Simulation summary

monoclinic ZrMnS3(100) slab [P21/m], 13.9 Å thick | PBEsol | mean distance to the nearest neighbour 2.434 Å | distance between the film's outermost nuclei 13.76 Å | shortest distance between two atoms 2.387 Å
monoclinic InTeS(110) slab [P21/c], 8.4 Å thick | r2SCAN | mean distance to the nearest neighbour 2.610 Å | distance between the film's outermost nuclei 6.739 Å | shortest distance between two atoms 2.496 Å
Mn6CN2 [P-31m], (11-20) surface, 9.4 Å film | PBEsol | mean distance to the nearest neighbour 1.892 Å | distance between the film's outermost nuclei 8.321 Å | shortest distance between two atoms 1.870 Å
trigonal Al2AgAu2Ca(11-20) slab [P-3m1], 8.9 Å thick | r2SCAN | mean distance to the nearest neighbour 2.676 Å | distance between the film's outermost nuclei 6.723 Å | shortest distance between two atoms 2.513 Å
orthorhombic Ag4Au3(010) slab [Immm], 4.1 Å thick | r2SCAN | mean distance to the nearest neighbour 2.850 Å | distance between the film's outermost nuclei 2.405 Å | shortest distance between two atoms 2.845 Å
hexagonal Pd3Ta(10-10) slab [P63/mmc], 14.2 Å thick | r2SCAN | mean distance to the nearest neighbour 2.684 Å | distance between the film's outermost nuclei 12.66 Å | shortest distance between two atoms 2.619 Å
delafossite CoPdO2(11-20) slab, 7.0 Å thick | PBEsol | mean distance to the nearest neighbour 1.880 Å | distance between the film's outermost nuclei 5.599 Å | shortest distance between two atoms 1.806 Å
hexagonal europium(10-10) slab [P63/mmc], 9.9 Å thick | PBEsol | mean distance to the nearest neighbour 3.719 Å | distance between the film's outermost nuclei 7.775 Å | shortest distance between two atoms 3.683 Å
trigonal ZrHfAsP(11-20) slab [P-3m1], 3.7 Å thick | r2SCAN | mean distance to the nearest neighbour 2.547 Å | distance between the film's outermost nuclei 2.703 Å | shortest distance between two atoms 2.514 Å
InCaBr3, (010)-cut slab, about 14 Å thick, with lithium in place of the outermost indium | PBEsol | mean distance to the nearest neighbour 2.767 Å | height between the outermost atoms 10.88 Å | distance from a replaced site to the nearest atom of the rest of the film 2.511 Å
orthorhombic NiFe4Mn(010) slab [Amm2], 4.2 Å thick | PBEsol (remark: doubtful) | mean distance to the nearest neighbour 2.353 Å | distance between the film's outermost nuclei 3.211 Å | shortest distance between two atoms 2.280 Å
WReS3Se [Cm], sheet, 2 layers | r2SCAN+D3(BJ) | mean distance to the nearest neighbour 2.403 Å | height between the outermost atoms 9.675 Å | mean spacing of the layers 6.304 Å
orthorhombic GaLa2Te(001) slab [Cmcm], 17.4 Å thick | r2SCAN | mean distance to the nearest neighbour 3.067 Å | distance between the film's outermost nuclei 15.91 Å | shortest distance between two atoms 2.677 Å
hexagonal AuYSi(11-20) slab [P-6m2], 4.3 Å thick | r2SCAN | mean distance to the nearest neighbour 2.643 Å | distance between the film's outermost nuclei 2.280 Å | shortest distance between two atoms 2.478 Å
ZrIn2Al [I4/mmm], (100) surface, 6.2 Å film | r2SCAN | mean distance to the nearest neighbour 2.941 Å | distance between the film's outermost nuclei 4.460 Å | shortest distance between two atoms 2.817 Å
Mo2Ti3, (0001)-cut slab, film thickness ~9 Å, {111}-oriented with respect to the parent cubic axes, V in place of the outermost Ti | PBEsol | mean distance to the nearest neighbour 2.539 Å | height between the outermost atoms 7.397 Å | distance from a replaced site to the nearest atom of the rest of the film 2.406 Å
tetragonal ZnCaSr4(110) slab [P4/mmm], 11.1 Å thick | PBEsol | mean distance to the nearest neighbour 3.563 Å | distance between the film's outermost nuclei 8.658 Å | shortest distance between two atoms 3.161 Å
orthorhombic NbTaHf2O8(100) slab [Cmm2], 10.2 Å thick | r2SCAN | mean distance to the nearest neighbour 1.985 Å | distance between the film's outermost nuclei 9.421 Å | shortest distance between two atoms 1.856 Å
Sc3Ru2Ir [P4/mmm], (110) surface, 6.7 Å film | r2SCAN | mean distance to the nearest neighbour 2.731 Å | distance between the film's outermost nuclei 4.581 Å | shortest distance between two atoms 2.698 Å
Ta4Ga2C [Pbam], (100) surface, 10.8 Å film | r2SCAN | mean distance to the nearest neighbour 2.296 Å | distance between the film's outermost nuclei 9.716 Å | shortest distance between two atoms 2.108 Å
tetragonal Al2Mo2Ti(100) slab [P4/mbm], 6.7 Å thick | r2SCAN | mean distance to the nearest neighbour 2.553 Å | distance between the film's outermost nuclei 5.487 Å | shortest distance between two atoms 2.509 Å
HfSi, (001) film, about 8 Å thick, with Ta for the outermost Hf | PBEsol | mean distance to the nearest neighbour 2.515 Å | height between the outermost atoms 6.698 Å | distance from a replaced site to the nearest atom of the rest of the film 2.479 Å
orthorhombic ZnNi2Sc2(010) slab [Immm], 7.7 Å thick | r2SCAN | mean distance to the nearest neighbour 2.414 Å | distance between the film's outermost nuclei 7.056 Å | shortest distance between two atoms 2.185 Å
rhombohedral In3Te2(11-20) slab [R-3m], 6.5 Å thick | PBEsol | mean distance to the nearest neighbour 2.988 Å | distance between the film's outermost nuclei 4.351 Å | shortest distance between two atoms 2.882 Å
ZrMoSi [Pnma], (001) surface, 4.1 Å film | r2SCAN | mean distance to the nearest neighbour 2.580 Å | distance between the film's outermost nuclei 2.507 Å | shortest distance between two atoms 2.494 Å
monoclinic Ga4Ca(010) slab [C2/m], 9.1 Å thick | r2SCAN | mean distance to the nearest neighbour 2.627 Å | distance between the film's outermost nuclei 8.793 Å | shortest distance between two atoms 2.426 Å
Mo4BSi [P4/mcc], (101) surface, 3.7 Å film | r2SCAN | mean distance to the nearest neighbour 2.293 Å | distance between the film's outermost nuclei 2.643 Å | shortest distance between two atoms 1.906 Å
tetragonal ordered Cd0.2Hg0.8Te(100) slab [I-4m2], 6.9 Å thick | r2SCAN | mean distance to the nearest neighbour 2.799 Å | distance between the film's outermost nuclei 5.084 Å | shortest distance between two atoms 2.787 Å
rhombohedral GaZnAsS(11-20) slab [R3m], 9.8 Å thick | HSE06 | mean distance to the nearest neighbour 2.349 Å | distance between the film's outermost nuclei 8.525 Å | shortest distance between two atoms 2.270 Å
NiPtTa4, (101)-cut slab, about 8 Å thick, with palladium in place of the outermost nickel | PBEsol | mean distance to the nearest neighbour 2.565 Å | height between the outermost atoms 6.220 Å | distance from a replaced site to the nearest atom of the rest of the film 2.598 Å
tetragonal AlZnY2(110) slab [P4/mmm], 10.0 Å thick | r2SCAN | mean distance to the nearest neighbour 3.067 Å | distance between the film's outermost nuclei 7.750 Å | shortest distance between two atoms 3.036 Å
tetragonal Al3PtCo2(110) slab [P4/mmm], 7.9 Å thick | r2SCAN | mean distance to the nearest neighbour 2.476 Å | distance between the film's outermost nuclei 6.242 Å | shortest distance between two atoms 2.404 Å